Relaxed structures from a DFT study of interstitial H at the Ga core of the perfect 60° dislocation in GaAs (F-43m)

They can include metastable forms and reference structures, such as a clean host or a free molecule. Learned potentials proposed many of the starting structures, and made any amorphous part.

The defect in the dipole's cell (As288Ga288H, net moment 1 μB), relaxed in r2SCAN:
577
Lattice="18.9511 -19.7375 -0.8986 22.6495 19.7375 0.508 0 0 16.0337" pbc="T T T"
As 24.818 -0.431 -0.233
As 22.976 -3.712 0.014
Ga 18.325 -2.878 -0.005
Ga 25.27 -2.873 0.023
Ga 23.165 -6.175 0.139
As 16.092 -3.754 0.083
As 30.334 -3.427 0.145
As 20.659 -16.858 0.215
Ga 23.036 -16.026 0.209
As 23.193 -13.559 0.237
Ga 25.556 -12.767 0.25
As 25.604 -10.275 0.227
Ga 20.922 -9.455 0.222
As 20.862 -6.995 0.161
As 27.951 -6.92 0.197
Ga 16.262 -6.193 0.222
Ga 16.134 -16.031 0.272
As 16.278 -13.578 0.331
Ga 18.582 -12.741 0.268
As 18.619 -10.286 0.268
Ga 27.95 -9.44 0.264
Ga 30.292 -5.981 0.257
Ga 14.067 -9.478 0.388
As 14.008 -7.057 0.391
Ga 11.642 -3.018 0.415
As 11.139 -0.643 0.383
As 11.783 -10.285 0.515
Ga 32.912 -2.723 0.493
Ga 9.473 -6.37 0.622
As 7.161 -7.051 0.727
As 9.47 -3.988 0.744
As 40.457 -0.433 0.678
As 33.522 -0.303 0.739
Ga 35.939 0.454 0.698
As 36.471 2.877 0.844
Ga 5.177 -2.858 0.879
Ga 32.141 3.977 1.016
Ga 34.445 7.048 0.966
As 5.717 -0.442 1.077
Ga 8.14 0.33 1.068
Ga 1.221 0.443 1.056
As 8.827 2.743 1.138
As 29.908 3.107 1.148
As 32.131 6.364 1.066
As 11.316 6.003 1.248
Ga 27.563 7.07 1.242
Ga 29.813 10.279 1.167
Ga 11.358 3.451 1.263
Ga 13.65 6.928 1.323
As 13.655 9.451 1.27
As 27.523 9.49 1.26
Ga 25.336 13.586 1.345
Ga 25.443 3.741 1.414
As 18.404 6.155 1.407
As 25.313 6.186 1.354
Ga 20.71 6.983 1.404
As 20.669 9.444 1.379
Ga 16.002 10.275 1.351
Ga 22.974 10.28 1.354
As 23.031 12.736 1.385
As 16.066 12.763 1.357
Ga 18.433 13.558 1.404
As 25.512 16.038 1.425
As 14.442 -0.542 1.54
As 16.249 2.838 1.459
As 23.207 2.862 1.503
Ga 18.551 3.689 1.489
As 18.679 16.019 1.495
Ga 21.039 16.866 1.487
As 21.356 -0.438 1.745
Ga 16.669 0.389 1.663
Ga 23.613 0.423 1.727
As 28.275 -0.355 1.769
As 19.5 -3.717 2.023
As 26.597 -3.654 2.047
Ga 21.77 -2.88 1.986
Ga 14.924 -2.928 2.068
Ga 28.951 -2.771 2.093
Ga 30.274 0.901 2.072
Ga 19.546 -16.022 2.226
Ga 22.042 -12.734 2.241
As 22.091 -10.268 2.227
Ga 24.42 -9.453 2.221
As 17.413 -7.014 2.227
As 24.382 -6.976 2.155
Ga 19.689 -6.171 2.157
Ga 26.709 -6.133 2.177
As 17.209 -16.88 2.264
As 19.713 -13.563 2.264
Ga 15.182 -12.728 2.349
As 29.117 -10.314 2.289
Ga 17.48 -9.46 2.277
As 31.472 -6.878 2.296
As 15.196 -10.294 2.377
Ga 12.866 -6.264 2.412
As 12.744 -3.852 2.398
Ga 10.637 -9.52 2.542
Ga 33.852 -6.116 2.454
As 34.022 -3.631 2.516
As 10.61 -7.122 2.599
Ga 36.466 -2.857 2.579
As 36.985 -0.427 2.694
Ga 39.368 0.424 2.683
Ga 6.075 -6.209 2.757
Ga 8.464 -3.095 2.791
Ga 32.579 0.733 2.789
As 6.164 -3.779 2.857
Ga 35.468 3.792 2.868
As 35.54 6.214 2.948
As 33.176 3.089 2.986
As 9.052 -0.728 3.093
As 2.288 -0.416 3.054
Ga 4.662 0.436 3.081
As 5.214 2.864 3.11
Ga 7.66 3.621 3.137
Ga 30.995 7.117 3.093
As 30.963 9.517 3.149
Ga 28.763 3.9 3.169
As 7.763 6.113 3.16
As 28.718 6.307 3.23
Ga 10.14 6.893 3.231
As 12.668 2.707 3.305
Ga 12.485 10.327 3.252
Ga 26.395 10.3 3.282
As 26.429 12.736 3.331
Ga 13.145 0.236 3.423
As 26.598 2.912 3.423
Ga 14.986 3.64 3.42
As 14.877 6.127 3.351
As 21.881 6.161 3.412
Ga 17.205 6.969 3.398
Ga 24.161 7.005 3.363
As 17.179 9.447 3.364
As 24.113 9.453 3.35
Ga 19.509 10.263 3.385
As 19.575 12.728 3.406
Ga 21.906 13.562 3.401
As 19.761 2.861 3.518
Ga 22.035 3.705 3.491
As 22.123 16.019 3.479
Ga 24.453 16.888 3.45
As 17.891 -0.443 3.714
Ga 20.149 0.414 3.706
Ga 27.039 0.495 3.721
As 24.817 -0.432 3.773
As 23.004 -3.707 4.01
Ga 18.315 -2.878 4
Ga 25.313 -2.87 4.008
Ga 23.172 -6.171 4.142
As 16.085 -3.755 4.09
As 20.654 -16.859 4.221
Ga 23.033 -16.025 4.216
As 23.192 -13.558 4.244
As 25.605 -10.274 4.235
Ga 20.924 -9.453 4.229
As 20.867 -6.992 4.167
As 27.954 -6.917 4.206
Ga 16.26 -6.194 4.229
As 30.332 -3.43 4.182
Ga 16.13 -16.034 4.281
As 16.277 -13.58 4.338
Ga 25.556 -12.765 4.258
Ga 18.581 -12.741 4.276
As 18.621 -10.285 4.275
Ga 27.951 -9.437 4.274
Ga 30.297 -5.986 4.272
Ga 14.065 -9.48 4.396
As 14.005 -7.059 4.398
Ga 11.643 -3.018 4.424
As 11.14 -0.643 4.392
As 11.782 -10.288 4.522
Ga 32.879 -2.735 4.514
Ga 9.473 -6.369 4.631
As 7.161 -7.051 4.737
As 40.439 -0.435 4.679
Ga 35.924 0.448 4.708
As 9.471 -3.987 4.753
As 33.511 -0.315 4.75
Ga 5.183 -2.858 4.888
As 36.467 2.871 4.852
Ga 32.14 3.97 5.021
Ga 34.443 7.044 4.973
As 5.721 -0.442 5.085
Ga 8.143 0.331 5.076
Ga 1.211 0.442 5.06
As 8.829 2.744 5.146
As 32.131 6.358 5.073
As 29.906 3.104 5.156
Ga 29.813 10.279 5.176
Ga 11.359 3.452 5.271
As 11.316 6.005 5.255
Ga 13.65 6.928 5.332
Ga 27.564 7.067 5.254
As 13.655 9.451 5.279
As 27.523 9.488 5.27
Ga 25.443 3.741 5.421
As 18.403 6.155 5.415
As 25.313 6.185 5.363
Ga 20.71 6.982 5.412
As 20.67 9.442 5.388
Ga 16 10.277 5.358
Ga 22.975 10.278 5.363
As 23.032 12.733 5.394
As 16.061 12.767 5.366
Ga 18.424 13.56 5.41
Ga 25.337 13.584 5.352
As 25.521 16.035 5.434
As 14.442 -0.543 5.549
As 16.249 2.837 5.467
As 23.207 2.861 5.509
Ga 18.551 3.689 5.497
As 18.627 16.024 5.479
Ga 21.006 16.866 5.482
As 21.352 -0.438 5.748
Ga 16.669 0.389 5.672
Ga 23.608 0.423 5.731
As 28.269 -0.357 5.778
As 19.496 -3.718 6.02
Ga 21.765 -2.881 5.972
As 26.588 -3.655 6.056
Ga 14.925 -2.928 6.078
Ga 28.939 -2.772 6.116
Ga 30.27 0.897 6.078
Ga 19.544 -16.023 6.233
Ga 22.041 -12.735 6.249
As 22.09 -10.269 6.235
Ga 24.419 -9.454 6.229
As 17.411 -7.015 6.233
As 24.38 -6.978 6.162
Ga 19.687 -6.172 6.161
Ga 26.706 -6.135 6.183
As 17.207 -16.881 6.272
As 19.712 -13.564 6.272
As 29.116 -10.316 6.297
Ga 17.479 -9.461 6.283
As 31.47 -6.88 6.312
Ga 15.181 -12.729 6.356
As 15.195 -10.295 6.384
Ga 12.866 -6.265 6.421
As 12.745 -3.852 6.408
Ga 10.636 -9.521 6.549
Ga 33.85 -6.116 6.468
As 34.01 -3.63 6.535
As 10.61 -7.123 6.608
Ga 36.457 -2.859 6.59
As 36.979 -0.428 6.702
Ga 39.365 0.423 6.691
Ga 6.075 -6.209 6.765
Ga 8.465 -3.095 6.801
Ga 32.575 0.731 6.797
As 6.165 -3.779 6.867
Ga 35.466 3.791 6.875
As 33.175 3.087 6.993
As 35.539 6.213 6.955
As 9.053 -0.728 7.102
As 2.286 -0.417 7.055
Ga 4.661 0.436 7.085
As 5.213 2.864 7.115
Ga 7.659 3.62 7.144
Ga 30.995 7.114 7.1
Ga 28.767 3.888 7.185
As 7.762 6.113 7.168
As 28.72 6.298 7.241
Ga 10.14 6.892 7.238
As 30.962 9.515 7.157
As 12.668 2.706 7.313
Ga 12.484 10.325 7.263
Ga 26.395 10.3 7.29
As 26.429 12.736 7.34
Ga 13.145 0.235 7.431
As 26.595 2.913 7.431
Ga 14.986 3.639 7.428
As 14.877 6.126 7.359
As 21.881 6.159 7.421
Ga 17.204 6.97 7.405
Ga 24.161 7.004 7.372
As 17.178 9.448 7.371
As 24.114 9.453 7.359
Ga 19.508 10.264 7.391
As 19.573 12.73 7.41
Ga 21.905 13.563 7.406
Ga 24.448 16.888 7.448
As 19.762 2.859 7.526
Ga 22.036 3.704 7.499
As 22.116 16.02 7.468
As 17.892 -0.444 7.723
Ga 20.15 0.412 7.714
Ga 27.031 0.498 7.726
As 24.807 -0.431 7.775
As 22.964 -3.716 8.002
Ga 18.324 -2.879 8.007
Ga 25.253 -2.875 7.986
Ga 23.161 -6.178 8.145
As 16.091 -3.755 8.099
As 20.657 -16.859 8.227
Ga 23.034 -16.027 8.223
As 25.603 -10.277 8.243
Ga 20.92 -9.457 8.236
As 20.858 -6.997 8.173
As 27.949 -6.923 8.213
Ga 16.261 -6.194 8.238
As 30.313 -3.43 8.202
Ga 16.132 -16.032 8.29
As 16.277 -13.579 8.346
As 23.192 -13.56 8.252
Ga 25.555 -12.768 8.266
Ga 18.58 -12.742 8.283
As 18.617 -10.287 8.282
Ga 27.949 -9.443 8.283
Ga 30.288 -5.984 8.282
Ga 14.066 -9.48 8.404
As 14.007 -7.059 8.407
Ga 11.644 -3.018 8.434
As 11.14 -0.643 8.402
As 11.782 -10.289 8.53
Ga 32.892 -2.727 8.55
Ga 9.473 -6.37 8.639
As 7.161 -7.052 8.745
As 40.451 -0.435 8.679
Ga 35.935 0.453 8.723
As 9.472 -3.988 8.763
As 33.516 -0.306 8.762
Ga 5.177 -2.858 8.894
As 36.468 2.876 8.86
Ga 32.137 3.968 9.028
Ga 34.442 7.044 8.98
As 5.717 -0.442 9.092
Ga 8.14 0.33 9.083
Ga 1.217 0.442 9.064
As 32.129 6.356 9.08
As 8.827 2.743 9.154
As 29.911 3.078 9.171
Ga 29.813 10.279 9.184
Ga 11.358 3.45 9.279
As 11.316 6.002 9.263
Ga 13.65 6.925 9.34
Ga 27.563 7.068 9.261
As 13.656 9.447 9.287
As 27.523 9.489 9.278
Ga 25.443 3.74 9.431
As 18.404 6.154 9.423
As 25.313 6.185 9.372
Ga 20.71 6.983 9.42
As 20.669 9.444 9.395
Ga 16 10.277 9.367
Ga 22.974 10.279 9.37
As 23.031 12.736 9.4
As 16.062 12.768 9.378
Ga 18.428 13.56 9.417
Ga 25.335 13.586 9.36
As 25.512 16.038 9.439
As 16.25 2.837 9.476
As 23.207 2.86 9.519
Ga 18.552 3.688 9.505
As 18.656 16.023 9.47
Ga 21.024 16.865 9.48
As 14.443 -0.543 9.558
Ga 16.67 0.388 9.681
Ga 23.608 0.421 9.74
As 21.353 -0.44 9.759
As 28.256 -0.351 9.779
As 19.501 -3.718 10.034
As 26.484 -3.682 10.023
Ga 21.772 -2.882 9.989
Ga 28.778 -2.794 10.034
Ga 14.928 -2.929 10.086
Ga 30.283 0.869 10.115
Ga 19.549 -16.023 10.24
As 22.082 -10.276 10.242
Ga 24.409 -9.467 10.235
As 17.413 -7.014 10.242
As 24.359 -6.992 10.168
Ga 19.689 -6.172 10.171
Ga 26.681 -6.159 10.181
As 17.216 -16.878 10.278
As 19.711 -13.565 10.28
Ga 22.039 -12.74 10.256
As 29.115 -10.321 10.306
Ga 17.48 -9.459 10.292
As 31.476 -6.882 10.315
Ga 15.183 -12.726 10.364
As 15.196 -10.293 10.393
Ga 12.867 -6.265 10.429
As 12.747 -3.852 10.416
Ga 33.865 -6.106 10.486
As 34.091 -3.623 10.533
Ga 10.637 -9.521 10.558
As 10.611 -7.123 10.616
Ga 36.508 -2.855 10.581
As 37.013 -0.42 10.706
Ga 39.385 0.425 10.692
Ga 6.074 -6.209 10.773
Ga 8.462 -3.095 10.809
Ga 32.607 0.733 10.821
As 6.162 -3.778 10.874
Ga 35.47 3.797 10.883
As 33.176 3.097 11.002
As 35.541 6.218 10.963
As 9.051 -0.728 11.11
As 2.284 -0.416 11.065
Ga 4.659 0.435 11.094
As 5.212 2.862 11.124
Ga 30.994 7.115 11.108
Ga 7.658 3.619 11.152
Ga 28.767 3.891 11.186
As 7.761 6.11 11.176
As 28.72 6.3 11.246
Ga 10.14 6.889 11.246
As 30.963 9.515 11.165
As 12.668 2.706 11.322
Ga 12.487 10.323 11.268
Ga 26.395 10.302 11.298
As 26.427 12.738 11.347
Ga 13.145 0.235 11.44
As 26.597 2.912 11.441
Ga 14.986 3.638 11.437
As 14.877 6.125 11.368
As 21.881 6.16 11.43
Ga 17.205 6.968 11.413
Ga 24.16 7.006 11.38
As 17.18 9.446 11.378
As 24.113 9.454 11.367
Ga 19.509 10.265 11.399
As 19.577 12.731 11.417
Ga 21.907 13.565 11.414
As 19.762 2.859 11.535
Ga 22.036 3.704 11.508
As 22.114 16.023 11.479
Ga 24.446 16.889 11.458
As 17.892 -0.444 11.732
Ga 20.151 0.412 11.725
Ga 27.03 0.495 11.738
As 24.809 -0.433 11.79
As 22.981 -3.713 12.027
Ga 18.325 -2.879 12.019
Ga 25.277 -2.873 12.023
As 16.092 -3.754 12.108
As 29.884 -3.603 12.13
As 20.653 -16.862 12.238
Ga 23.029 -16.033 12.233
Ga 20.924 -9.453 12.246
As 20.861 -6.994 12.185
As 27.893 -6.977 12.22
Ga 16.262 -6.194 12.247
Ga 23.165 -6.176 12.16
Ga 16.157 -16.011 12.298
As 23.184 -13.569 12.261
Ga 25.544 -12.784 12.275
Ga 18.589 -12.733 12.293
As 18.622 -10.281 12.292
As 25.582 -10.3 12.252
Ga 27.921 -9.479 12.291
Ga 30.22 -6.089 12.276
As 16.287 -13.564 12.355
Ga 14.067 -9.479 12.413
As 14.007 -7.058 12.416
Ga 11.643 -3.018 12.441
H 31.534 -2.88 12.44
As 11.139 -0.643 12.409
As 11.783 -10.287 12.539
Ga 9.473 -6.37 12.647
Ga 33.225 -2.612 12.603
As 40.448 -0.433 12.694
Ga 36.019 0.514 12.728
As 7.161 -7.051 12.753
As 9.47 -3.987 12.77
As 33.657 -0.209 12.779
Ga 5.176 -2.857 12.903
As 36.501 2.92 12.871
Ga 32.136 3.973 13.039
Ga 34.444 7.045 12.99
As 5.716 -0.441 13.101
Ga 8.139 0.33 13.092
Ga 1.214 0.44 13.076
As 32.13 6.361 13.089
As 8.826 2.743 13.163
As 29.905 3.097 13.175
Ga 29.813 10.279 13.192
Ga 11.358 3.451 13.288
As 11.315 6.003 13.272
Ga 13.65 6.926 13.349
Ga 27.563 7.069 13.267
As 13.657 9.45 13.296
As 27.523 9.489 13.285
Ga 25.443 3.741 13.438
As 18.404 6.154 13.432
As 25.313 6.186 13.38
Ga 20.71 6.983 13.429
As 20.669 9.445 13.403
Ga 16.003 10.271 13.374
Ga 22.974 10.281 13.379
As 23.03 12.737 13.409
As 16.077 12.76 13.382
Ga 18.439 13.563 13.427
Ga 25.335 13.587 13.368
As 25.512 16.039 13.448
As 16.25 2.837 13.484
As 23.208 2.86 13.528
Ga 18.552 3.688 13.514
As 18.654 16.027 13.493
Ga 21.023 16.867 13.496
As 14.443 -0.543 13.566
Ga 16.67 0.388 13.689
As 21.355 -0.439 13.771
As 28.273 -0.355 13.792
Ga 23.611 0.421 13.755
As 19.503 -3.717 14.046
Ga 21.774 -2.881 14.006
As 26.512 -3.673 14.096
Ga 14.927 -2.928 14.095
Ga 30.301 0.874 14.058
Ga 24.412 -9.463 14.248
As 24.366 -6.987 14.183
Ga 19.689 -6.171 14.182
Ga 26.689 -6.153 14.209
Ga 28.819 -2.783 14.167
As 17.219 -16.877 14.291
Ga 19.551 -16.022 14.253
As 19.713 -13.564 14.29
Ga 22.04 -12.738 14.267
As 22.084 -10.273 14.254
As 29.116 -10.319 14.314
Ga 17.481 -9.458 14.302
As 17.414 -7.013 14.252
As 31.472 -6.872 14.318
Ga 15.185 -12.724 14.375
As 15.197 -10.292 14.402
Ga 12.867 -6.264 14.438
As 12.747 -3.852 14.424
Ga 33.871 -6.115 14.473
Ga 10.637 -9.52 14.566
As 10.611 -7.123 14.624
As 34.152 -3.637 14.6
Ga 36.547 -2.855 14.637
As 37.021 -0.416 14.726
Ga 39.39 0.426 14.716
Ga 6.074 -6.209 14.781
Ga 8.461 -3.095 14.816
Ga 32.609 0.744 14.803
As 6.161 -3.778 14.882
Ga 35.471 3.801 14.897
As 33.177 3.103 15.014
As 35.542 6.221 14.974
As 9.05 -0.728 15.118
As 2.284 -0.416 15.076
Ga 4.66 0.435 15.104
As 5.212 2.863 15.134
Ga 30.995 7.116 15.117
Ga 7.658 3.619 15.163
Ga 28.763 3.895 15.196
As 7.761 6.11 15.185
As 30.963 9.517 15.174
As 12.667 2.707 15.331
As 28.719 6.304 15.254
Ga 10.141 6.89 15.257
Ga 12.487 10.329 15.277
Ga 26.395 10.302 15.306
Ga 13.144 0.236 15.448
As 26.596 2.913 15.449
Ga 14.986 3.639 15.445
As 14.877 6.126 15.377
As 21.881 6.16 15.438
Ga 17.205 6.969 15.422
Ga 24.16 7.006 15.388
As 17.18 9.446 15.389
As 24.113 9.455 15.375
Ga 19.51 10.265 15.408
As 19.578 12.731 15.429
As 26.427 12.738 15.356
Ga 21.908 13.566 15.425
As 19.762 2.86 15.544
Ga 22.036 3.705 15.516
As 22.115 16.023 15.493
Ga 24.447 16.889 15.47
As 17.892 -0.444 15.741
Ga 20.151 0.413 15.734
Ga 27.042 0.499 15.747
